Simulation summary

Sn3HfO8 (Cmmm, orthorhombic) by r2SCAN -> density 7.497 g/cm^3, ⟨d_NN⟩ 2.064 Å, a-axis length 6.752 Å, unit-cell parameter b 6.775 Å, cell parameter along the c axis 6.417 Å, avg. NN distance at the Hf site (6 neighbors) 2.082 Å